DD-PBE0 run on diffusion of the O vacancy in bulk monoclinic ZrO2, in the +2 charge state (remark: not checked against measurements; no finite-size charge correction) finished: migration barrier = 0.74 eV
RPBE run on Lu adatom on Al-terminated L12 Al3Lu(110), bulk-terminated, minimum-surface-energy termination (remark: the same calculation in r2SCAN missed its lab check on pure metals' adatoms; its lowest form is Lu on Al's site plus Al adatom; a lower path may exist; this ideal face wouldn't be stable in equilibrium) finished: migration barrier (along [001]) = 0.90 eV, activation energy of diffusion, formation plus migration (along [001], stoichiometric crystal at 300 °C) = 1.57 eV, saddle-point energy relative to the unreconstructed defect (along [001]) = 0.87 eV
RPBE run on diffusion of the interstitial N along the Σ3 (112)[1-10] symmetric tilt grain boundary in CsCl-type NiAl (remark: not checked against measurements) finished: migration barrier (along [1-10]) = 0.59 eV, migration barrier (along [11-1]) = 1.10 eV, migration barrier in the easiest direction minus the bulk's = 0.18 eV, migration barrier in the easiest direction minus the bulk's, plus the segregation energy = -0.43 eV
DFT-PBEsol run on diffusion of the Si self-interstitial in bulk C54 TiSi2 (remark: the same calculation in r2SCAN missed its lab check) finished: migration barrier = 0.10 eV
DFT (r2SCAN) run on fcc copper, diffusion of Cu-site Pd via Cu vacancies, path: the lowest for long-range travel finished: migration barrier = 0.95 eV
PBEsol on r2SCAN geometries run on nickel monosilicide (Pnma, no. 62), vacancy-assisted W migration, Ni-substitutional, in a pair with V_Ni, axes chosen so that c > a > b (remark: not checked against measurements; activation energies built on it missed their lab check) finished: migration barrier (along [010]) = 1.99 eV, upper bound on the migration barrier (in all three dimensions) = 2.60 eV, top of the highest hop in which the guest moves (above the lowest guest-vacancy pair) = 1.87 eV
PBEsol on r2SCAN geometries run on dimolybdenum nitride (I41/amd, no. 141), vacancy-assisted Al migration, replacing molybdenum, with a molybdenum-site vacancy as its partner (remark: not checked against measurements; the host's order may not be its lowest; the perfect host can distort, which makes this less sure; activation energies built on it missed their lab check) finished: migration barrier (along [010]) = 2.78 eV, upper bound on the migration barrier (in all three dimensions) = 2.78 eV, top of the highest hop in which the guest moves (above the lowest guest-vacancy pair) = 0.69 eV
DFT (r2SCAN) run on wurtzite aluminium nitride, Co hopping between interstitial positions, path: the lowest for long-range travel within one plane, charge +1 (remark: not checked against measurements) finished: migration barrier = 1.58 eV, migration volume (positive if pressure raises the barrier) = 6.6 Å³
hybrid DFT (HSE06) run on cubic yttrium(III) oxide (Ia-3, no. 206), diffusion of Y-site B via Y vacancies, path: the lowest for long-range travel, charge -3 (remark: not checked against measurements) finished: migration barrier = 2.52 eV
DFT-PBEsol run on zirconium disilicide (Cmcm, no. 63), Si self-interstitial (remark: the same calculation in r2SCAN missed its lab check on diffusion in compounds) finished: migration barrier (along a) = 0.89 eV, activation energy of diffusion, formation plus migration (along a, stoichiometric crystal at 300 °C) = 3.82 eV, migration barrier (along b) = 1.25 eV, activation energy of diffusion, formation plus migration (along b, stoichiometric crystal at 300 °C) = 4.18 eV, migration barrier (along c) = 0.93 eV, activation energy of diffusion, formation plus migration (along c, stoichiometric crystal at 300 °C) = 3.86 eV
DFT-PBEsol run on the Sc adatom on Al-terminated L12 Al3Sc(210), ideal cut, lowest-energy termination (remark: the same calculation in r2SCAN missed its lab check on pure metals' adatoms; a lower path may exist; uses lower magnetic states in which it wasn't relaxed; this ideal face wouldn't be stable in equilibrium) finished: migration barrier (across [001]) = 2.18 eV
DFT-PBEsol run on GB diffusion of self-interstitial Al in CsCl-type RuAl along the symmetric Σ5 (210) boundary with tilt axis [001] (remark: not checked against measurements) finished: migration barrier (along [001]) = 1.33 eV, migration barrier (along [1-20]) = 2.93 eV
optB86b-vdW on r2SCAN geometries run on tungsten monocarbide (P-6m2, no. 187), Mg hopping between interstitial positions (remark: not checked against measurements) finished: migration barrier (within the (001) plane) = 2.79 eV, upper bound on the migration barrier (in all three dimensions) = 4.56 eV, solution energy at the highest saddle (against bulk Mg) = 11.54 eV
DFT-PBEsol run on beta-gallia (C2/m, no. 12), Na hopping between interstitial positions, path: the lowest for long-range travel along one line, charge +1 (remark: not checked against measurements) finished: migration barrier = 0.35 eV, migration volume (positive if pressure raises the barrier) = 1.1 Å³, slope of the migration barrier with tensile biaxial strain in the (001) plane = -5 meV/%, slope of the migration barrier with tensile strain under uniaxial stress along [100] = -28 meV/%
DFT (r2SCAN) run on Pd monovacancy on the Pd termination of Fe2P-type Pd2Si(10-11), bulk-terminated, minimum-surface-energy termination (remark: this method missed its lab check on pure metals' adatoms; a lower path may exist; the crystal distorts easily, so it may depend on the cell; the path runs obliquely to this direction) finished: migration barrier (along [010]) = 1.75 eV, activation energy of diffusion, formation plus migration (along [010], stoichiometric crystal at 300 °C) = 2.04 eV, migration barrier (across [010]) = 1.75 eV, activation energy of diffusion, formation plus migration (across [010], stoichiometric crystal at 300 °C) = 2.04 eV
RPBE run on aluminium (Fm-3m, no. 225), monovacancy, supercell size increased to 256 sites (remark: the same calculation in r2SCAN missed its lab check on diffusion in compounds, but not in pure metals) finished: migration barrier = 0.60 eV
hybrid DFT (HSE06) run on C (Fd-3m), N migration by the vacancy mechanism, path: the lowest for long-range travel, on C's site, paired with a vacancy of C, charge 0 finished: migration barrier = 5.68 eV
RPBE on r2SCAN geometries run on zirconium (P63/mmc, no. 194), vacancy-assisted Si migration, replacing zirconium, with a zirconium-site vacancy as its partner (remark: not checked against measurements) finished: migration barrier (within the (001) plane) = 1.15 eV, upper bound on the migration barrier (in all three dimensions) = 1.21 eV, top of the highest hop in which the guest moves (above the lowest guest-vacancy pair) = 1.15 eV, solute-vacancy binding energy (positive if they attract) = 0.14 eV
RPBE run on diffusion of the Si self-interstitial along the coincidence interface of Si-terminated CoSi2(111) with bcc Ta(110), 5:8 lattice match, 24.7° rotation, strains of 0.5% and -1.5% in Ta (remark: the same calculation in r2SCAN missed its lab check; an idealized interface; metastable, as the host can rebuild around the defect; the defect's lowest form includes an antisite, and might come apart) finished: migration barrier (along [-101]) = 0.38 eV, migration barrier (along [1-21]) = 0.38 eV, migration barrier in the easiest direction minus the bulk's = -2.23 eV, migration barrier in the easiest direction minus the bulk's, plus the segregation energy = -2.64 eV
RPBE run on the Ru adatom on Ru/Si-terminated Pnma Ru2Si(010), ideal cut (remark: the same calculation in r2SCAN missed its lab check on pure metals' adatoms; its lowest form is Ru on Si's site plus Si adatom; this ideal face wouldn't be stable in equilibrium) finished: migration barrier (along [100]) = 0.56 eV, activation energy of diffusion, formation plus migration (along [100], stoichiometric crystal at 300 °C) = 1.78 eV, saddle-point energy relative to the unreconstructed defect (along [100]) = 0.49 eV, migration barrier (across [100]) = 0.89 eV, activation energy of diffusion, formation plus migration (across [100], stoichiometric crystal at 300 °C) = 2.11 eV, saddle-point energy relative to the unreconstructed defect (across [100]) = 0.82 eV
DFT (r2SCAN) run on zirconium(IV) carbide (Fm-3m, no. 225), Cu hopping between interstitial positions (remark: not checked against measurements) finished: migration barrier (in all three dimensions) = 1.29 eV, solution energy at the highest saddle (against bulk Cu) = 6.11 eV
RPBE run on the Zr vacancy on Zr-terminated CuAl2-type Zr2Si(110), ideal cut, lowest-energy termination (remark: the same calculation in r2SCAN missed its lab check on pure metals' adatoms; uses lower magnetic states in which it wasn't relaxed; this ideal face wouldn't be stable in equilibrium) finished: migration barrier (along [001]) = 2.13 eV, activation energy of diffusion, formation plus migration (along [001], stoichiometric crystal at 300 °C) = 2.75 eV, migration barrier (across [001]) = 2.78 eV, activation energy of diffusion, formation plus migration (across [001], stoichiometric crystal at 300 °C) = 3.41 eV
hybrid DFT (HSE06) run on β-trisilicon tetranitride, Be hopping between interstitial positions, path: the lowest for long-range travel along one line, charge +2 (remark: not checked against measurements) finished: migration barrier = 0.42 eV
DFT-PBEsol run on hcp elemental ruthenium (P63/mmc, no. 194), diffusion of Ru-site W via Ru vacancies, path: the lowest for long-range travel finished: migration barrier = 2.45 eV
PBEsol on r2SCAN geometries run on tungsten silicide (I4/mmm, no. 139), vacancy-assisted La migration, replacing silicon, with a silicon-site vacancy as its partner (remark: not checked against measurements; an upper bound; activation energies built on it missed their lab check) finished: migration barrier (within the (001) plane) = 2.09 eV, upper bound on the migration barrier (in all three dimensions) = 3.16 eV
DFT (r2SCAN) run on monoclinic hafnium dioxide (P21/c, no. 14), Zr hopping between interstitial positions, path: the lowest for long-range travel along one line, charge +2 (remark: not checked against measurements) finished: migration barrier = 2.37 eV
RPBE run on vacant Al site on the (101) surface of tetragonal D0_22 Al3V with Al termination, bulk-terminated, minimum-surface-energy termination (remark: the same calculation in r2SCAN missed its lab check on pure metals' adatoms; a lower form of the defect may exist; this ideal face wouldn't be stable in equilibrium) finished: migration barrier (along [010]) = 0.56 eV, activation energy of diffusion, formation plus migration (along [010], stoichiometric crystal at 300 °C) = 0.89 eV, migration barrier (across [010]) = 0.87 eV, activation energy of diffusion, formation plus migration (across [010], stoichiometric crystal at 300 °C) = 1.20 eV
DFT (r2SCAN) run on columbium (Im-3m, no. 229), vacancy-assisted Cu migration, replacing niobium, with a niobium-site vacancy as its partner (remark: not checked against measurements) finished: migration barrier (in all three dimensions) = 1.14 eV, top of the highest hop in which the guest moves (above the lowest guest-vacancy pair) = 1.14 eV, solute-vacancy binding energy (positive if they attract) = 0.33 eV
DFT-PBEsol run on wurtzite ZnO (P63mc), Al migration by the vacancy mechanism, path: the lowest for long-range travel within one plane, on Zn's site, paired with a vacancy of Zn, charge -1 (remark: not checked against measurements) finished: migration barrier = 1.69 eV
DFT (r2SCAN) run on adsorbed aluminum atom on the Al-terminated surface of (001)-oriented P21/m AuAl, ideally cut slab, termination of lowest surface energy, bulk cell with β = 92° (remark: this method missed its lab check on pure metals' adatoms; its lowest form is Al on Au's site plus Au adatom; may include the magnetism of the slab's underside; this ideal face wouldn't be stable in equilibrium) finished: migration barrier (along [010]) = 0.31 eV, saddle-point energy relative to the unreconstructed defect (along [010]) = 0.30 eV, migration barrier (across [010]) = 0.64 eV, saddle-point energy relative to the unreconstructed defect (across [010]) = 0.63 eV
HSE06 on r2SCAN geometries run on Ta4N3 (I4/mmm, no. 139), vacancy-assisted Ru migration, ordered compound, not a random alloy, X_Ta–V_Ta pair (X = migrating atom) (remark: not checked against measurements; a hybrid on so coarse a k-mesh is unreliable in a metal; activation energies built on it missed their lab check) finished: migration barrier (within the (001) plane) = 3.95 eV
PBEsol on r2SCAN geometries run on pentatitanium trisilicide (P63/mcm, no. 193), vacancy-assisted Au migration, replacing titanium, with a titanium-site vacancy as its partner (remark: not checked against measurements; activation energies built on it missed their lab check) finished: migration barrier (along [001]) = 2.74 eV, upper bound on the migration barrier (in all three dimensions) = 3.15 eV, top of the highest hop in which the guest moves (above the lowest guest-vacancy pair) = 1.31 eV